DFT results

[HSE06] GaAs, substitutional vanadium impurity at the gallium site, charge -1, spin 3/2, about C3v symmetry, nucleus: Ga with 4 As at 2.42 to 2.46 Å, 3.93 Å from the atom with the most spin, mean of 3 alike (remark: rough, as it's sensitive to the k-mesh; the isotropic part lacks core polarization): isotropic hyperfine parameter a(⁶⁹Ga) = 10.6 MHz, ⁶⁹Ga anisotropic hyperfine parameter b (A∥ = a + 2b) = 0.32 MHz
[r2SCAN on HSE06 geometries] GaN, manganese–cadmium defect pair (Mn_Ga–Cd_Ga), charge -1, spin 2, about Cs symmetry, nucleus: Ga with 4 N at 1.95 Å, 3.18 Å from the atom with the most spin, mean of 2 alike (remark: the isotropic part lacks core polarization; in a test radical the isotropic part was over 25% off the all-electron value): isotropic hyperfine parameter a(⁶⁹Ga) = 12.4 MHz, ⁶⁹Ga anisotropic hyperfine parameter b (A∥ = a + 2b) = 0.67 MHz
[DD-PBE0 on HSE06 geometries] beta-Ga2O3 (C2/m), C on O's site next to interstitial Li, charge 0, spin 1/2, on the O site with 4 Ga at a mean 2.01 Å, about C1 symmetry, nucleus: Ga with 5 O at 1.89 to 2.14 Å, 1 C at 2.00 Å and 1 Li at 2.27 Å, 2.0 Å from the atom with the most spin (remark: this charge is never the stable one; the isotropic part lacks core polarization): isotropic hyperfine parameter a(⁶⁹Ga) = -118 MHz, ⁶⁹Ga anisotropic hyperfine parameter b (A∥ = a + 2b) = 2.80 MHz
[PBEsol on HSE06 geometries] zinc-blende GaP (F-43m), N on P's site next to Si on Ga's site, charge 0, spin 1/2, about Cs symmetry, nucleus: Ga with 1 N at 2.14 Å and 3 P at 2.39 to 2.40 Å, 3.32 Å from the atom with the most spin, mean of 2 alike (remark: probably depends on the cell's size; the isotropic part lacks core polarization): isotropic hyperfine parameter a(⁶⁹Ga) = 443 MHz, ⁶⁹Ga anisotropic hyperfine parameter b (A∥ = a + 2b) = 8.84 MHz
[r2SCAN on HSE06 geometries] α-Al2O3 (#167), copper–gallium defect pair (Cu_i–Ga_Al), charge 0, spin 1/2, about C3 symmetry, nucleus: Ga with 3 O at 1.91 to 1.92 Å and 1 Cu at 2.10 Å, part of the defect and with the most spin (remark: this charge is never the stable one; the isotropic part lacks core polarization; in a test radical the isotropic part was over 25% off the all-electron value): isotropic hyperfine parameter a(⁶⁹Ga) = 5644 MHz, ⁶⁹Ga anisotropic hyperfine parameter b (A∥ = a + 2b) = 49.5 MHz